First-principles data

r2SCAN meta-GGA run on Ta2RhGa3 (P63/mmc, #194) finished: number of 5d electrons per tantalum atom in filled states = 4.0, occupied Ta 5d band center relative to the Fermi level = -2.05 eV, number of 4d electrons per rhodium atom in filled states = 8.3, occupied Rh 4d band center relative to the Fermi level = -3.10 eV, number of 4s electrons per gallium atom in filled states = 0.9, occupied Ga 4s band center relative to the Fermi level = -7.84 eV
r2SCAN meta-GGA run on Sr3La2Ge4 (P21/c) finished: cell volume per atom = 30.0 Å³ per atom
r2SCAN+rVV10 run on C19H15NOS2 (P21) finished: absolute value of the nuclear quadrupole coupling constant of nitrogen = 3.07 MHz, highest-frequency N NQR line = 2.50 MHz
r2SCAN+U+rVV10 run on KSn2VCl8 (P-1, #2) finished: effective mass of electrons = 8.10 m_e
r2SCAN+rVV10 run on La2Y2O (P4/mmm) finished: average QTAIM charge of La = 0.42 e, average QTAIM charge of Y = 0.33 e, average QTAIM charge of O = -1.50 e
HSE06 hybrid DFT run on CsAgPuSeS2 (P21/m) finished: theoretical energy band gap = 0.53 eV
HSE06 hybrid DFT run on Li5CeTe4 (Immm, #71) finished: theoretical energy band gap = 2.23 eV
r2SCAN meta-GGA run on Ni9CuGe2 (P4/mmm) finished: E_f = -0.13 eV/atom
r2SCAN meta-GGA run on Ba8Cu8O19 (P1, #1) finished: E_f = -1.76 eV/atom
r2SCAN meta-GGA run on EuCuOTe (P4/nmm) finished: cell volume per atom = 20.2 Å³ per atom
r2SCAN+rVV10 run on LaInBr4 (R-3m, #166) finished: EFG tensor eigenvalue V_zz for La = -11.3 ×10²¹ V/m², La quadrupolar asymmetry parameter η_Q = 0.00, absolute value of the nuclear quadrupole coupling constant of lanthanum = 56.4 MHz, highest-frequency La NQR line = 12.1 MHz, EFG tensor eigenvalue V_zz for In = 1.75 ×10²¹ V/m², In quadrupolar asymmetry parameter η_Q = 0.00
r2SCAN meta-GGA run on Cu13Si2 (P-1, #2) finished: modulus of rigidity = 52.1 GPa, Young's modulus = 141 GPa, Poisson ratio (ν) = 0.36, density ρ = 8.46 g/cc, K = 163 GPa, universal anisotropy factor A_U = 2.2